According to r2SCAN+rVV10//rev-vdW-DF2, SiH4 on IrSi(011) (axes b < a < c), Si termination, precovered with 8.9 Cl per nm² (surface cell area 1.57 nm²) (remark: the same calculation in rev-vdW-DF2 missed its lab check on clean surfaces; an adsorbed state may be short-lived) has a change in adsorption energy from the clean surface (positive if weaker) of 0.11 eV.
At the RPBE//rev-vdW-DF2 level, SiH2I adsorbed at 0.7 iPr-DAD nm⁻² precoverage on the Si-terminated CoSi2(111) surface (1.49 nm² cell, iPr-dad: 1,4-diisopropyl-1,4-diazabutadiene) (remark: the same calculation in rev-vdW-DF2 missed its lab check on clean surfaces; the clean surface's cell may differ in width) shows a change in adsorption energy from the clean surface (positive if weaker) of -0.06 eV.
According to RPBE//rev-vdW-DF2, Mo((CH3)3CN)2Cl2 adsorbed on Mo(110) precovered with 6.8 Cl per nm² (surface cell area 1.75 nm²) (remark: the same calculation in rev-vdW-DF2 missed its lab check on clean surfaces; a ligand has nearly left the adsorbed molecule; an adsorbed state may be short-lived; it may split as it lands) has a change in adsorption energy from the clean surface (positive if weaker) of 4.08 eV.
According to r2SCAN+rVV10//rev-vdW-DF2, a SiHCl3 adsorbate on Si-terminated Mo3Si(110) bearing 5.9 I atoms nm⁻² (surface cell area 1.35 nm²) (remark: the same calculation in rev-vdW-DF2 missed its lab check on clean surfaces; it binds differently on the clean surface) has a change in adsorption energy from the clean surface (positive if weaker) of 0.18 eV.